Formula & Space group & System & Theory & Remark & Vacuum work function [eV] \\
\hline
Al5NiCo4 (110) surface & P4/mmm & 6.0-Å-thick slab & PBEsol & - & 4.9 \\
Pt3Rh (111) surface & Pm-3m & 6.7-Å-thick slab & r2SCAN & - & 5.6 \\
PrIrGe & Pnma & (010) surface, 4.4 Å film & GAM & - & 3.2 \\
VTiAs (100) surface & P4/nmm & 5.3-Å-thick slab & r2SCAN & - & 4.1 \\
Ga3Pt3Sc (0001) surface & R-3 & 11.7-Å-thick slab & r2SCAN & - & 2.9 \\
SrAu3 & R-3m & (11-20) surface, 4.7 Å film & HSE06 & - & 4.6 \\
MgYZn & P-62m & (10-10) surface, 6.4 Å film & vdW-DF3-opt2 & - & 3.3 \\
Pt2TaS2Se4 & Cm & free-standing 2D crystal, 1-layer & r²SCAN+D3(BJ) & doubtful & 4.8 \\
Sn8Co (10-10) surface & P-62m & 6.9-Å-thick slab & r²SCAN+rVV10 & - & 4.2 \\
Al6Cu5Ni (010) surface & Cmmm & 18.5-Å-thick slab & PBEsol & doubtful: the k-mesh, or the interpolation on it, may be too coarse & 4.6 \\
CoTa4Si (101) surface & P4/mcc & 3.9-Å-thick slab & HSE06 & - & 4.3 \\
SnAuSb (001) surface & P2_13 & 10.0-Å-thick slab & PBEsol & - & 4.3 \\
Au2Ni4Si7 & - & thin film exposing the (001) face, ~8 Å thick, outermost Ni replaced by Co & r2SCAN & - & 4.8 \\
MoNiB2 & P21/m & (110) surface, 11.6 Å film & HSE06 & - & 4.9 \\
BaSrF2 & R-3m & (11-20) surface, 8.8 Å film & r2SCAN & - & 2.2 \\
RuTi3 (110) surface & P4/mmm & 8.6-Å-thick slab & HSE03 & - & 4.1 \\
TiHf3S3Se5 & - & nitrogen at the selenium position (site 1 of 5) in a sheet, 1 out of 15 & HSE06 & doubtful & 6.4 \\
FeSi2 & - & thin film exposing the (110) face, ~8 Å thick, outermost Fe replaced by Co & WC & - & 4.9 \\
Ni2Cu7 & P-31m & (10-10) surface, 15.0 Å film & LDA & - & 4.7 \\
AuNb4 (100) surface & C2/m & 20.2-Å-thick slab & HSE06 & - & 3.5 \\
SrAu2Cu & R-3m & (10-10) surface, 6.4 Å film & r2SCAN & - & 3.7 \\
Po (10-10) surface & R-3m & 8.2-Å-thick slab & TASK & - & 4.1 \\
AuPd2Zr2 (001) surface & Cmcm & 4.9-Å-thick slab & r²SCAN+D3(BJ)-ATM+SOC & - & 4.0 \\
InCaSrN (110) surface & Cmcm & 10.6-Å-thick slab & HSE06 & - & 2.6 \\
Zn4Pd2Y (100) surface & P4_2/mnm & 7.3-Å-thick slab & optB88-vdW & - & 4.3 \\
Cr2W3V3 & - & thin film exposing the (010) face, film thickness ca. 8 Å, Miller indices {110} in the underlying tetragonal lattice, Mo substitution at the outermost V positions & r2SCAN & - & 4.8 \\
ZnZr3N (110) surface & Cmcm & 6.4-Å-thick slab & HSEsol & - & 3.2 \\
RbTeF6 & - & thin film exposing the (11-20) face, thickness ≈ 8 Å, indices referred to the ordered cell, Cl substituted for the outermost F & r2SCAN & - & 6.9 \\
Pd2ZrLa (110) surface & P4/mmm & 9.5-Å-thick slab & HSE06 & - & 3.0 \\
IrNb (101) surface & P4/mmm & 9.1-Å-thick slab & HISS & doubtful: the cells may differ in a second way, such as a distortion that only some of them made, so their differences needn't come from the stated change & 4.7 \\
SrZn2Al5 & Immm & (010) surface, 11.0 Å film & PBEsol & - & 4.1 \\
Sr7Ca3 & P-1 & (100) surface, 11.1 Å film & HSE12s & - & 2.5 \\